LuO6ScY2 (P3m1, #156)
functional: DFT-PBEsol
ΔEf: -3.6 eV/atom

AuO4Sb (C2/c, #15)
functional: DFT-PBEsol
remark: doubtful
me*: 0.86 m0

AuTiZn2 (F-43m, #216), same cell size and shape as TiPdZn2
functional: DFT-r2SCAN
density of states N(E) averaged over approximately EF ± 0.2 eV: 0.442 states/eV per atom
average Fermi velocity: 4.414 10⁵ m/s
direction-averaged ωp: 4.517 eV
(ρλ)_avg over directions: 12.65 10⁻¹⁶ Ω m²

HgTe3Zn2 (Imm2, #44)
functional: DFT-r2SCAN
volume per atom: 31 Å³ per atom

AsGaNa (C2/m, #12), applied [001]–[010] shear of +3.38%
functional: DFT-PBEsol
remark: without LO-TO splitting
maximum zone-center phonon frequency (no LO-TO splitting): 260 1/cm

CCrTa (P3m1, #156)
functional: MACE-MPA-0 (machine-learned potential)
ΔEf: -0.3 eV/atom

In6NP2As3 (P3m1), -2% biaxial strain in the (0001) plane
functional: DFT-HSE06
calculated Eg: 0.0 eV

Nb2Ti (P63/mmc, #194)
functional: DFT (LDA)
remark: doubtful: the cell and its end members may not have kept one structure
ΔH_mix from the P6/mmm end members Ti and Nb: -2.231 meV atom⁻¹

C4CrNb3 (Pm-3m, #221), (001) biaxial strain, ε = -1%
functional: LAK
magnetization M: 0.3 Bohr magnetons per atom

C4Sc4Ti (I4/m, #87)
functional: DFT-PBEsol
electrical resistivity at 300 K: 56 μΩ-cm

CdLa3O (Pm-3m, #221)
functional: SG4
min. optical phonon freq. at Γ (imag. as negative): 71.18 1/cm

ordered Sc0.5Ga0.5N (R-3m, #166)
functional: DFT-PBEsol
calculated Eg: 1.3 eV

CSe2Ta2 (R-3m, #166)
functional: HSE12s
calculated Eg: 0.0 eV

AgBeO4V (I-4, #82)
functional: RPA@r2SCAN
ΔEf: -2.1 eV/atom

Sb2Te5 (Fdd2, #43)
functional: evGW0@r2SCAN
calculated minimum direct band gap: 1.209 eV

C4Ti2V3 (C2/m, #12), at 12 GPa
functional: HISS
density of states N(E) averaged over approximately EF ± 0.2 eV: 0.270 states/eV per atom

H6IrNaPb (P3m1, #156)
functional: DFT-PBEsol
remark: without LO-TO splitting
maximum zone-center phonon frequency (no LO-TO splitting): 2019 1/cm

CaCl2I2Rb2 (I4/mmm, #139)
functional: LAK
ΔEf: -2.3 eV/atom

LiRbTe2Zn (P3m1, #156)
functional: DFT-PBEsol
remark: without LO-TO splitting
maximum zone-center phonon frequency (no LO-TO splitting): 334 1/cm

TeO2 (Fdd2), +1.5% shear strain between [100] and [010]
functional: DFT-HSE06
mean nearest-neighbour (NN) spacing: 1.871 angstrom
minimum distance from Te to its nearest neighbors: 1.869 angstrom
longest Te bond length in the first coordination shell: 2.122 angstrom

AgTi3 (P63/mmc, #194)
functional: DFT-HSE06
remark: doubtful: the cell and its end members may not have kept one structure
ΔH_mix from the P63/mmc end members Ti and Ag: 198.0 meV atom⁻¹

CaIn4Sb2 (C2/m, #12)
functional: PET-MAD-S 1.6 (machine-learned potential)
volume per atom: 28 Å³ per atom

CaTlSeCl (R3m)
functional: rev-vdW-DF2
calculated Eg: 2.4 eV

ordered MgSn0.5Ge0.5O3 (R3, #146)
functional: DFT-PBEsol
ΔEf: -2.2 eV/atom